Simulation summary

formula; space group; method; volume [Å³/atom]
YGeTe₄; P4/nmm; optB86b-vdW; 29